DFT results

## bare tetragonal SrTiO3(001), TiO2-ended, ordered monolayer of the carboxylic acid C19H38O2 (R-COOH → RCOO* + H*, R = octadecyl, H* on a surface anion), 3.3 molecules per nm², 1 per cell
optB88-vdW on rev-vdW-DF2 geometries results
remark: this kind of calculation missed its lab check; such changes were mostly too negative
work function change upon coating (vacuum level shift, no band bending): -0.94 eV

## NF3 adsorbed on α-cristobalite SiO2(101) with 4.9 F per nm², coverage 0.61 per nm², intact
HSE06-D3//r²SCAN+rVV10 results
remark: not checked against measurements
binding energy to the surface (negative if bound): -0.13 eV